Compound & Space group & Case & Method & Result & measured \\
\hline
Hf$_2$TiNbN$_4$ & Pmn2$_1$ & sodium-for-hafnium substitution (NaHf) (site 2 of 2), 12.5% Na & GGA-PBE & lattice parameter a 3.066 Å; cell length b 10.76 Å; lattice constant c 5.311 Å; average distance from the impurity site to the 6 nearest atoms 2.304 Å; volume change per atom -0.157 % & - \\
H2CdO2 & P-3m1 & - & r2SCAN+D3(BJ) & lattice parameter a 3.512 Å; lattice constant c 4.565 Å & a = 3.5 Å (hP3) \\
VSn2PtS8 & P2 & - & PBE+D3(BJ) & lattice parameter a 5.396 Å; cell length b 7.187 Å; lattice constant c 6.206 Å; density ρ 5.108 g/cc; ∠(a, c) of the conventional cell 91.87 degrees & - \\
Ir$_6$Pt & R-3m & indium-for-iridium substitution (InIr) (site 1 of 3), 16.7% In & GGA-PBE & lattice parameter a 2.812 Å; average distance from the impurity site to the 12 nearest atoms 2.838 Å; volume change per atom 5.063 % & - \\
zincblende SiGe & F-43m & - & GGA-PBE & lattice parameter a 5.597 Å; density ρ 3.815 g/cc; average nearest-neighbor distance 2.424 Å; minimum interatomic distance excluding H atoms 2.424 Å & - \\
Hf2ZrTiO8 & P-42m & La substituting for Zr, 1 in 4 & GGA-PBEsol & lattice parameter a 5.061 Å; lattice constant c 5.140 Å; average distance from the impurity site to the 8 nearest atoms 2.414 Å; volume change per atom 2.889 % & - \\
Sn$_2$Ge$_3$Si$_3$ & P1 & phosphorus-for-germanium substitution (PGe) (site 2 of 6), 1 in 12 & GGA-PBEsol & lattice parameter a 4.095 Å; cell length b 7.117 Å; lattice constant c 13.54 Å; average distance from the impurity site to the 4 nearest atoms 2.517 Å; volume change per atom -0.365 % & - \\
HfZrGe$_2$O$_8$ & I-4 & bismuth-for-germanium substitution (BiGe) (site 2 of 2), 1 in 4 & GGA-PBEsol & lattice parameter a 4.976 Å; lattice constant c 10.54 Å; average distance from the impurity site to the 4 nearest atoms 2.100 Å; volume change per atom 5.598 % & - \\